| crystal | theory | remark | result |
|---|---|---|---|
| amorphous Ga oxide | r2SCAN+rVV10 | a learned potential made the glass | density 5.257 g/cc; E 115 GPa; ⟨CN_cation⟩ 4.60; mean bond length 1.892 Å; E_form -2.00 eV atom⁻¹ |
| amorphous Ge33Si17Te50 | r2SCAN+rVV10 | a learned potential made the glass | density 4.893 g/cc; E 27.9 GPa; average number of nearest neighbors per atom 3.00; mean bond length 2.592 Å; E_form 0.0653 eV atom⁻¹ |